Calculated properties

Calculations on Na1 Nb3 O8 (Pmmn) with r2SCAN yield a static dielectric constant ε0 of 16.